Calculations on zinc incorporated on the carbon sublattice in CN4Si2 (space group Aea2, No. 41) with DD-RSH-CAM yield a nearest-neighbour Zn–N distance, charge state +3 of 1.90 Å, a Zn off-site displacement, q = +3 of 1.82 Å, a nearest-neighbour Zn–N distance, charge state +2 of 1.92 Å, a Zn off-site displacement, q = +2 of 1.61 Å, a nearest-neighbour Zn–N distance, charge state +1 of 1.89 Å and a Zn off-site displacement, q = +1 of 1.49 Å.

Calculations on the reaction Rh(acac)(cod)* + O* → Rh(cyclo[CCH2CH2CHCHCH2CH2CH])(acac)* + OH* on Rh(211) precovered with 7.9 O per nm² (1.78 nm² cell, acac: acetylacetonate, cod: 1,5-cyclooctadiene) with rev-vdW-DF2 (remark: the barrier may be too high, as the path starts above the reactants' lowest state; the layer rearranges into a higher form than its reference, and a lower one may exist) yield a length of the breaking C-H bond in the transition state of 1.27 Å, a d(H–O) at the transition state for the incipient bond of 1.48 Å, an imaginary frequency of the transition state (magnitude, rigid slab) of 1166 cm-1, a Q_ads^TS (Bader, net) of -0.16 e and a ΔZPE‡ (forward) of -0.21 eV.

With RPBE//rev-vdW-DF2, we obtain for the reaction CH3CH(CH3)OH* → CH3CH(CH3)O* + H* on Ru(0001) precovered with 2.5 acac per nm² (1.59 nm² cell, acac: acetylacetonate) (remark: the barrier may be too high, as the path starts above the reactants' lowest state; any barrier to entering the layer is left out) a TS energy vs. gas-phase reactant of 1.28 eV.

Calculations on a C atom (in C2H5S; bonded to 3 H and C) of reacted EtSH (split into C2H5S (on C) and H (on C)) on clean diamond(100) in the symmetric-dimer (2×1) structure (coverage 0.99 per nm²) with PBEsol ΔSCF on r2SCAN+rVV10 geometries (remark: not checked against measurements; other products may be lower) yield a C 1s binding energy shift relative to C bonded to 3 H and C in gas-phase ethanethiol of -0.58 eV.

With LAK on r2SCAN geometries, we obtain for an In atom (bonded to 5 O; 2.74 Å from the defect) at an O vacancy (charge 0; the missing O was bonded to 2 In and 1 Ga; nearest metals In at 1.5 Å, Ga at 1.7 Å, Zn at 2.5 Å, In at 2.7 Å and Ga at 3.0 Å) in amorphous InGaZnO4 with a low mass density of 4.75 g cm⁻³ (remark: such values missed their lab check, which had only other elements; a learned potential made the glass; includes a lasting rearrangement of the glass) a C_Q (e²qQ/h) of ¹¹⁵In of 383 MHz.

Calculations on the reaction N-Zr(NEtMe)3* + N2H4 → N-Zr(NEtMe)2(NHNH2)* + HNEtMe (co-reactant's ligand exchange; following N-H* + Zr(NEtMe)4 → N-Zr(NEtMe)3* + HNEtMe; the grafted Zr is bonded to one NH and one NH2 of the surface) on β-Si3N4(0001) with 6.0 NH2 and 6.0 NH per nm² (1.50 nm² cell) with HSE06-D3(BJ)//r2SCAN+rVV10 yield a slab LUMO energy relative to vacuum after the reaction step (any gaseous product removed) of -1.06 eV.

Calculations on the band of the skeletal bend at CH bonded to two C and Hf (mixed with the bend of CH bonded to two C and Hf; skeletal bend at Hf bonded to five C, two N and two Si; the higher in wavenumber of 2 such; one mode per cell) at the reacting site after the step HfCp(NMe2)3 → Hf(C5H5)(NMe2)2* + NMe2* on clean (100) face of silicon with p(2×2)-ordered buckled dimers (1.2 nm² cell) with PBEsol (remark: not checked against measurements; the product may have lower forms) yield an out-of-plane IR intensity per cell of 0.3 km/mol.

Calculations on the etch reaction in which HCl in water breaks the Zn-O bond of Zn(OH)(H2O)2-OIn(OH)2(H2O) (a cluster mimicking IGZO, ITO or another oxide of In, Ga, Zn or Sn) (3 further explicit waters, etchant at 1 mol/L, its parts already together, a path on which the metal first binds the new group) with ωB97M-V/C-PCM//B3LYP-D4 (remark: this method missed its lab check; the metal has fewer neighbors than in many solids, so may react far more easily than its film; the metal may hold too few waters; ωB97M-V's barriers on metals are below measured ones; forms with a further bridge, which can be much lower, were left out) yield an activation free energy at 25 °C (largest rise from the reactants or any earlier minimum) of 40.1 kJ mol⁻¹ and a base-10 logarithm of the per-bond Eyring rate in s⁻¹ at 25 °C and a pre-associated etchant concentration of 1 mol L⁻¹ of 5.8.

With RPBE, we obtain for Mn diffusion along the Σ17 (410)[001] symmetric tilt grain boundary in fcc Cu (remark: the same calculation in r2SCAN missed its lab check; may depend on the cell's width) an activation enthalpy of diffusion in the [001] direction, including any defect formation enthalpy of 1.00 eV, an activation energy in the easiest direction minus the bulk value of -0.65 eV and an E_a,gb(min) − E_a,bulk + ΔE_seg of -1.03 eV.

With rev-vdW-DF2//r2SCAN+rVV10, we obtain for the etch reaction CaO(s) + 2 HCOOH(g) → Ca(HCOO)2(g) + H2O(g) of CaO in its bulk form (space group Fm-3m) (remark: only r2SCAN+rVV10 has a lab check's verdict) a net reaction energy per atom removed of 0.52 eV.

Calculations on (0001)-oriented wurtzite-type Al0.67Sc0.33N between Ru(0001) electrodes at zero bias (8 cation planes thick, ordered alloy with zigzag chains of the rarer cation, hcp Ru strained to fit the film, abrupt single-domain model, with 2/3 N added for each outermost cation at its top interface, polarized away from the top interface) with LDA on r2SCAN+rVV10 geometries (remark: not checked against measurements) yield a Δ(E_CBM − E_F) at the top interface relative to the stoichiometric termination of 0.87 eV.

Calculations on C interstitial defect near the interface between SiO2 and the underlying Si3N4 (1.3 Å into the amorphous SiO2 from interface 2, bonded to 1 N + 1 O + 1 Si at charge +2, bonded to 1 O + 2 Si at charge -2, Fermi level at the VBM of amorphous Si3N4, against graphite) with r2SCAN (remark: one site in one model; its depth differs with its charge; not checked against measurements) yield an E_f (q = +2) of 4.03 eV and an E_f (q = +1) of 3.90 eV.